NpMnRbS4 [#11] by r2SCAN+rVV10 => plasma frequency 0.44 eV, rms Fermi velocity 1.32 ×10⁵ m/s, resistivity times mean free path 370 ×10⁻¹⁶ Ω m², lowest plasma frequency 0.17 eV, highest plasma frequency 0.69 eV, resistivity times mean free path along best axis 172 ×10⁻¹⁶ Ω m²
Rh2ZnIn [Fm-3m] by r2SCAN => plasma frequency 5.67 eV, rms Fermi velocity 7.63 ×10⁵ m/s, resistivity times mean free path 12.7 ×10⁻¹⁶ Ω m²
SrRhZnGa [R3m] by r2SCAN => plasma frequency 5.05 eV, rms Fermi velocity 7.09 ×10⁵ m/s, resistivity times mean free path 14.9 ×10⁻¹⁶ Ω m², lowest plasma frequency 2.52 eV, highest plasma frequency 5.93 eV, resistivity times mean free path along best axis 11.4 ×10⁻¹⁶ Ω m²
Sn2GaMg [#123] by r2SCAN => plasma frequency 8.99 eV, rms Fermi velocity 13.5 ×10⁵ m/s, resistivity times mean free path 8.65 ×10⁻¹⁶ Ω m², lowest plasma frequency 7.62 eV, highest plasma frequency 9.59 eV, resistivity times mean free path along best axis 7.77 ×10⁻¹⁶ Ω m²
Sn2La5Sb [#140] by r2SCAN => plasma frequency 1.64 eV, rms Fermi velocity 2.28 ×10⁵ m/s, resistivity times mean free path 45.7 ×10⁻¹⁶ Ω m², lowest plasma frequency 1.37 eV, highest plasma frequency 1.75 eV, resistivity times mean free path along best axis 40.5 ×10⁻¹⁶ Ω m²
Fe4BaNaAs4 [#65] by r2SCAN => plasma frequency 1.66 eV, rms Fermi velocity 2.13 ×10⁵ m/s, resistivity times mean free path 44.5 ×10⁻¹⁶ Ω m², lowest plasma frequency 1.29 eV, highest plasma frequency 2.00 eV, resistivity times mean free path along best axis 32.1 ×10⁻¹⁶ Ω m²
NiPdP [P4/nmm] by r2SCAN => plasma frequency 4.42 eV, rms Fermi velocity 4.03 ×10⁵ m/s, resistivity times mean free path 10.7 ×10⁻¹⁶ Ω m², lowest plasma frequency 4.40 eV, highest plasma frequency 4.43 eV, resistivity times mean free path along best axis 10.7 ×10⁻¹⁶ Ω m²
SnSc4Te3 [#139] by r2SCAN+rVV10 => plasma frequency 3.78 eV, rms Fermi velocity 5.22 ×10⁵ m/s, resistivity times mean free path 18.7 ×10⁻¹⁶ Ω m², lowest plasma frequency 3.37 eV, highest plasma frequency 3.96 eV, resistivity times mean free path along best axis 17.4 ×10⁻¹⁶ Ω m²
PtRhNb6 [#200] by r2SCAN => plasma frequency 2.67 eV, rms Fermi velocity 2.28 ×10⁵ m/s, resistivity times mean free path 17.9 ×10⁻¹⁶ Ω m²
Ba2Ca3Al5Sn [P-6m2] by r2SCAN => plasma frequency 2.15 eV, rms Fermi velocity 4.43 ×10⁵ m/s, resistivity times mean free path 49.4 ×10⁻¹⁶ Ω m², lowest plasma frequency 1.49 eV, highest plasma frequency 2.41 eV, resistivity times mean free path along best axis 39.1 ×10⁻¹⁶ Ω m²
ZnAuLa [#62] by r2SCAN => plasma frequency 3.28 eV, rms Fermi velocity 4.51 ×10⁵ m/s, resistivity times mean free path 22.5 ×10⁻¹⁶ Ω m², lowest plasma frequency 2.83 eV, highest plasma frequency 3.70 eV, resistivity times mean free path along best axis 20.2 ×10⁻¹⁶ Ω m²
Pt7Y3Si4 [#12] by r2SCAN => plasma frequency 2.88 eV, rms Fermi velocity 4.10 ×10⁵ m/s, resistivity times mean free path 25.5 ×10⁻¹⁶ Ω m², lowest plasma frequency 2.34 eV, highest plasma frequency 3.38 eV, resistivity times mean free path along best axis 17.6 ×10⁻¹⁶ Ω m²
Zn4PdY5 [#123] by r2SCAN => plasma frequency 3.70 eV, rms Fermi velocity 3.87 ×10⁵ m/s, resistivity times mean free path 15.1 ×10⁻¹⁶ Ω m², lowest plasma frequency 2.95 eV, highest plasma frequency 4.02 eV, resistivity times mean free path along best axis 13.2 ×10⁻¹⁶ Ω m²
Nb3CSe3 [#11] by r2SCAN => plasma frequency 2.41 eV, rms Fermi velocity 3.36 ×10⁵ m/s, resistivity times mean free path 32.3 ×10⁻¹⁶ Ω m², lowest plasma frequency 1.30 eV, highest plasma frequency 3.67 eV, resistivity times mean free path along best axis 16.2 ×10⁻¹⁶ Ω m²
SnZn2PtSr [#44] by r2SCAN => plasma frequency 5.02 eV, rms Fermi velocity 6.63 ×10⁵ m/s, resistivity times mean free path 14.2 ×10⁻¹⁶ Ω m², lowest plasma frequency 4.25 eV, highest plasma frequency 5.41 eV, resistivity times mean free path along best axis 12.0 ×10⁻¹⁶ Ω m²
Hf4Rh5In [P4/mmm] by r2SCAN => plasma frequency 4.88 eV, rms Fermi velocity 4.93 ×10⁵ m/s, resistivity times mean free path 10.5 ×10⁻¹⁶ Ω m², lowest plasma frequency 1.96 eV, highest plasma frequency 5.82 eV, resistivity times mean free path along best axis 7.51 ×10⁻¹⁶ Ω m²
RhEu2La [#63] by r2SCAN => plasma frequency 1.30 eV, rms Fermi velocity 2.01 ×10⁵ m/s, resistivity times mean free path 63.2 ×10⁻¹⁶ Ω m², lowest plasma frequency 1.16 eV, highest plasma frequency 1.48 eV, resistivity times mean free path along best axis 49.4 ×10⁻¹⁶ Ω m²
NiLaSb2 [#139] by r2SCAN => plasma frequency 3.67 eV, rms Fermi velocity 4.40 ×10⁵ m/s, resistivity times mean free path 18.5 ×10⁻¹⁶ Ω m², lowest plasma frequency 1.83 eV, highest plasma frequency 4.31 eV, resistivity times mean free path along best axis 13.8 ×10⁻¹⁶ Ω m²
CuPtRhSc [#216] by r2SCAN => plasma frequency 4.75 eV, rms Fermi velocity 4.97 ×10⁵ m/s, resistivity times mean free path 11.9 ×10⁻¹⁶ Ω m²
TiPt [Cmcm] by r2SCAN => plasma frequency 3.04 eV, rms Fermi velocity 4.87 ×10⁵ m/s, resistivity times mean free path 27.6 ×10⁻¹⁶ Ω m², lowest plasma frequency 1.75 eV, highest plasma frequency 4.11 eV, resistivity times mean free path along best axis 16.3 ×10⁻¹⁶ Ω m²
Rh2NiMo [#59] by r2SCAN => plasma frequency 3.59 eV, rms Fermi velocity 3.06 ×10⁵ m/s, resistivity times mean free path 13.2 ×10⁻¹⁶ Ω m², lowest plasma frequency 2.79 eV, highest plasma frequency 4.30 eV, resistivity times mean free path along best axis 9.68 ×10⁻¹⁶ Ω m²
GaZnHf [#74] by r2SCAN => plasma frequency 3.11 eV, rms Fermi velocity 3.53 ×10⁵ m/s, resistivity times mean free path 19.7 ×10⁻¹⁶ Ω m², lowest plasma frequency 3.07 eV, highest plasma frequency 3.16 eV, resistivity times mean free path along best axis 18.6 ×10⁻¹⁶ Ω m²
RhSrAs2 [#44] by r2SCAN => plasma frequency 3.07 eV, rms Fermi velocity 3.96 ×10⁵ m/s, resistivity times mean free path 22.8 ×10⁻¹⁶ Ω m², lowest plasma frequency 1.34 eV, highest plasma frequency 3.73 eV, resistivity times mean free path along best axis 16.1 ×10⁻¹⁶ Ω m²
CuPtPd2 [#63] by r2SCAN => plasma frequency 4.68 eV, rms Fermi velocity 3.11 ×10⁵ m/s, resistivity times mean free path 8.71 ×10⁻¹⁶ Ω m², lowest plasma frequency 4.40 eV, highest plasma frequency 4.87 eV, resistivity times mean free path along best axis 7.40 ×10⁻¹⁶ Ω m²